First-principles data

Calculations on Au (111) on top of Ba4Sb2O (001) with r2SCAN+rVV10 (remark: this method failed a lab check: work of separation) yield a work of separation (WoS) of 1.16 J m⁻².